HSE06-D3(BJ)//r2SCAN+rVV10 predicts that the reaction Ge-O-H* + AlMe3 → Ge-O-AlMe2* + CH4 (next cycle's ligand exchange; following O-H* + GeCl4 → O-GeCl3* + HCl and then O-GeCl3* + H2O → O-GeCl2(OH)* + HCl and then O-GeCl2(OH)* + H2O → O-GeCl(OH)2* + HCl and then O-GeCl(OH)2* + H2O → O-Ge(OH)3* + HCl; the grafted Ge is bonded to one O of the surface) on α-cristobalite SiO2(101) with 4.9 single silanols per nm² (1.63 nm² cell) (remark: not checked against measurements) has an energy of adsorption of the unreacted species (exothermic taken as negative) of -1.18 eV, an energy of the separated products relative to the separated reactants of -1.96 eV, a reaction energy from separated reactants to separated products at the most favorable site found of -2.54 eV, an E(adsorbed products before desorption) − E(separated reactants) of -2.25 eV and an energy cost of releasing the product molecule from the surface into the gas phase of 0.29 eV.